1. C11H13N5O4 (P21): r2SCAN+rVV10 C 2p electron count per atom (filled states) 2.4, occupied C 2p band center relative to the valence band maximum -5.67 eV, H 1s electron count per atom (filled states) 0.6, occupied H 1s band center relative to the valence band maximum -6.10 eV, O 2p electron count per atom (filled states) 4.6, occupied O 2p band center relative to the valence band maximum -3.88 eV
2. AgCl6Rb2Y (P21/c): r2SCAN+rVV10 Rb 4p electron count per atom (filled states) 6.0, occupied Rb 4p band center relative to the valence band maximum -9.40 eV, Ag 4d electron count per atom (filled states) 9.9, occupied Ag 4d band center relative to the valence band maximum -1.41 eV, Y 4d electron count per atom (filled states) 1.7, Cl 3p electron count per atom (filled states) 5.6
3. AgCaIn3 (I4mm): r²SCAN Ag 4d electron count per atom (filled states) 9.8, band center ε_4d − EF of occupied Ag states -5.31 eV, In 5s electron count per atom (filled states) 1.2, band center ε_5s − EF of occupied In states -5.54 eV, In 5p electron count per atom (filled states) 2.4, band center ε_5p − EF of occupied In states -2.82 eV
4. AlB4Zr3 (Pmmm): r²SCAN Zr 4d electron count per atom (filled states) 3.0, band center ε_4d − EF of occupied Zr states -3.16 eV, Al 3p electron count per atom (filled states) 2.1, band center ε_3p − EF of occupied Al states -3.41 eV, B 2p electron count per atom (filled states) 2.5, band center ε_2p − EF of occupied B states -4.41 eV